Computed values

Task: estimate the DFT (r2SCAN) result for rhombohedral Y$_{3}$RhO$_{6}$ (R$\bar{3}$) (at 600 K).
Answer: lattice thermal conductivity 5.8 W/(m K), isotopically pure lattice thermal conductivity 5.8 W/(m K), lattice thermal conductivity in 100 nm grains 4.0 W/(m K), lattice thermal diffusivity 2.0 mm²/s, isochoric heat capacity 2.85 MJ/(m³ K) and heat capacity weighted anharmonic linewidth percent of frequency 2.5

Task: estimate the DFT (r2SCAN) result for cubic lithium bismuthide (Fm$\bar{3}$m).
Answer: rms displacement along one axis at 0 K (Li) 0.105 Å and rms displacement along one axis at 0 K (Bi) 0.038 Å